r2SCAN meta-GGA predicts that the (10-10) surface of MgSc2Hf in R-3m (4.6 Å film) has an avg. NN distance r_NN of 2.993 Å, a separation of the film's two opposite outermost atomic planes of 3.444 Å and a shortest interatomic distance of 2.854 Å. r2SCAN meta-GGA gives a neutral silver antisite on the vanadium site in Ag2V3S6Se in #157 (36-atom supercell) a mean outward NN displacement Δr around the defect of 0.172 Å and a maximum change in position of a host atom of 0.362 Å. DFT (PBEsol) gives a substitutional tin impurity at the germanium site in ordered BeGeP0.5As1.5 in #5 (sublattice concentration 1/8) a substitutional energy of 0.2 eV. HSE06 hybrid DFT gives a substitutional germanium impurity at the silicon site in Hf3Si in #223 (Ge doping level: 25%) an electronic density of states near the Fermi level (within about 0.4 eV) of 0.824 states/eV per atom. HSE06 hybrid DFT predicts that a neutral calcium antisite on the gallium site in Ca5InGa2 in #69 (32-atom supercell) has an electronic density of states near the Fermi level (within about 0.4 eV) of 0.552 states/eV per atom. HSE12s predicts that MgY2Se3 (110) in #139 (11.2-Å-thick slab) has a vacuum work function of 2.7 eV. DFT (PBEsol) predicts that MnRuCoSi (110) in #216 (6.1-Å-thick slab) has a net magnetic moment μ of 0.9 Bohr magnetons per atom. SOGGA predicts that a neutral Te vacancy (site 1 of 2) in Y8CGe3Te4 in R-3m (32-atom cell, from the pure elements) (remark: doubtful: it includes the strain energy of another functional's geometry) has a formation enthalpy of 2.5 eV.